La2YPt2AgIn3 in Amm2, #38; r2SCAN; average Bader volume of La: 21.9 Å³; average Bader volume of Y: 16.3 Å³; average Bader volume of Pt: 29.1 Å³; average Bader volume of Ag: 22.9 Å³; average Bader volume of In: 24.2 Å³
LiDyTe2 in P-3m1, #164; HSE06 (remark: 4f levels left out); calculated E_g (direct): 2.37 eV; calculated fundamental gap including spin–orbit effects: 1.17 eV; calculated lowest direct energy gap with spin–orbit effects: 2.15 eV
LaSbO2Se in Cmcm, #63; r2SCAN; incompressibility: 86 GPa
Hf4GaGe in I422, #97; r2SCAN (remark: metallic, and in good metals electrons carry most of the heat); electronic thermal conductivity κ_e at 300 K estimated using the Wiedemann-Franz law: 23 W/m·K; bulk-to-shear modulus ratio: 1.47; longitudinal acoustic velocity: 4.58 km s⁻¹; shear sound velocity: 2.73 km s⁻¹; mean sound speed: 3.03 km s⁻¹; Θ_D: 335 K; minimum phonon thermal conductivity: 0.77 W/m·K
Na2SbO(OH)5 in P-1, #2; r2SCAN shifted to the HSE06 gap; refractive index at 589 nm in a direction 40° from the b axis: 1.62; index of refraction at 589 nm along a principal axis tilted 46° from a: 1.64; 589 nm refractive index for polarization 31° off the c-axis: 1.65
Mg3Pd2As2 in Pbcm, #57; r2SCAN; nearest-neighbour Pd–As distance: 2.50 Å; nearest-neighbour Mg–As distance: 2.72 Å
ordered Zr0.5Ti0.5N in P4/mmm, #123; r2SCAN; Zr 4d electron count per atom (filled states): 2.4; mean energy of the filled zirconium 4d states measured from the Fermi level: -4.70 eV; Ti 3d electron count per atom (filled states): 2.5; mean energy of the filled titanium 3d states measured from the Fermi level: -3.41 eV; N 2p electron count per atom (filled states): 4.2; mean energy of the filled nitrogen 2p states measured from the Fermi level: -5.28 eV
K2DyBiSe4 in P2/m, #10; r2SCAN+rVV10; cell volume per atom: 29.2 Å³ per atom